At the r2SCAN with a full core hole level, an O atom (neighbours Ga at 1.82 Å (which has 4 O), Zn at 2.04 Å (4 O), In at 2.15 Å (5 O); 4.0 Å from the defect) at an O vacancy (charge 0; the missing O was bonded to 2 In and 1 Zn; nearest metals Zn at 1.6 Å, In at 1.9 Å, In at 1.9 Å, Ga at 3.3 Å and Zn at 3.6 Å) in a-InGaZnO4 (cooling rate 3 K/ps) (1 eV broadening, energy scale calibrated to ZnO's measured peak) (remark: such values missed their lab check; a learned potential made the glass) shows an O K-edge absorption onset at a cross section of 0.25 Mb of 532.00 eV, an O K-edge absorption centroid position in the 528–548 eV window of 538.37 eV and a X-ray energy at which the O K-edge absorption has its only peak of 535.3 eV.

According to LAK with a full core hole on r2SCAN geometries, an O atom (of a hydroxyl; neighbours Ga at 1.90 Å (which has 4 O), In at 2.21 Å (6 O); H at 0.976 Å; 0.98 Å from the defect) at interstitial H (charge +1; as a hydroxyl; nearest metals Ga at 2.4 Å, Ga at 2.7 Å, In at 2.8 Å, Ga at 3.1 Å and Ga at 3.4 Å) in amorphous In-Ga-Zn-O (In:Ga:Zn = 3:2:1) (1 eV broadening, energy scale calibrated to ZnO's measured peak) (remark: such values missed their lab check; a learned potential made the glass) has an O K-edge absorption onset at a cross section of 0.25 Mb of 533.93 eV, an O K-edge absorption centroid position in the 528–548 eV window of 539.27 eV, an O K-edge NEXAFS peak position (1st of 2) of 536.4 eV and an O K-edge absorption peak energy (2nd of 2 peaks) of 538.3 eV.